Calculated properties

Crystal	Symmetry	System	Theory	Remark	Surface energy [J/m²]
Fe3GePo2	P63/mmc	(0001) surface, no spin	DFT (r2SCAN)	-	0.1
UW4C4 (110)	I4/m	-	DFT (r2SCAN)	-	2.5
MgCd4S5	I-4	(210) surface	r2SCAN+rVV10	-	0.6
(C2H6)(CH4)(HCl)2(PBrF2)	P1	(010)-oriented surface	r2SCAN+rVV10	perhaps lowered by a distortion	0.1
gamma-germanium telluride (100)	Pnma	-	r2SCAN+rVV10	-	0.3
D019 Co3Pt (10-10)	P63/mmc	-	DFT (r2SCAN)	-	2.1
AlSi7C7N (11-20)	R3m	-	DFT (r2SCAN)	-	2.9
MgBe4S5 (130)	I-4	-	r2SCAN+rVV10	-	0.9
CaTa2O6 (calcium metatantalate)	P-31m	(10-12)-oriented surface	DFT (r2SCAN)	-	1.0
Ag2PtO3 (130)	C2/m	-	DFT (r2SCAN)	may be polar	0.8
Rb10Pt9S14 (0001)	R3m	-	DFT (r2SCAN)	may be polar	0.1
MgNi3Rh3P4	P-6m2	(11-21) surface, no spin	DFT (r2SCAN)	-	1.4